First-principles data

Compound & Symmetry & Theory & Result \\
\hline
Mg$_{2}$ZnHgTe$_{4}$ & No. 39 & HSE06 & density 5.214 g/cm³; mean distance to the nearest neighbour 2.734 Å; lattice constant a 9.057 Å; lattice constant b 9.027 Å; lattice constant c 12.85 Å \\
KUCuS$_{3}$ & No. 63 & PBEsol & net magnetic moment 0.33 μB/atom \\
Sr2AlNbO6 & P4/mmm & HSE12 & calculated smallest direct gap 2.922 eV \\
LiPd2In & Fm-3m & SevenNet-l3i5 (machine-learned potential) & formation energy -0.60 eV/atom \\